When Cs4SnGe3Cl12 in No. 229 is calculated with r²SCAN+rVV10, the Cs 5p orbital occupancy per atom is 6.0, the band center ε_5p − E_VBM of occupied Cs states is -9.01 eV, the Sn 5s orbital occupancy per atom is 1.8, the band center ε_5s − E_VBM of occupied Sn states is -5.95 eV, the Sn 5p orbital occupancy per atom is 1.4 and the Ge 4s orbital occupancy per atom is 1.9.

We ran r²SCAN on BaPtSn2 in No. 166 and found that its bare conduction-electron plasma energy E_p is 4.20 eV, its minimum unscreened ħω_p over polarizations is 2.93 eV, its first (lowest) plasmon energy is 11.41 eV, its α_s (opaque sample) is 53 %, its visible light transmittance of a 10 nm film is 45 % and its spectral extent of optical hyperbolicity is 0.00 eV.